First-principles data

We ran a mean-field microkinetic model on r2SCAN+rVV10//rev-vdW-DF2 (worse than guessing on published processes) on thermal ALD of Ir on Ir(111) from Ir(acac)(CO)2, then N2O (doses: 10 Pa for 2 s then 100 Pa for 10 s, with 5 s purges, acac: acetylacetonate) (remark: this model missed its lab check; the model has no sink for the precursor's carbon, so any that stays limits growth; self-limited growth, with solid C favoured) and found that its net Ir GPC at 200 °C is 2.3 atoms/nm².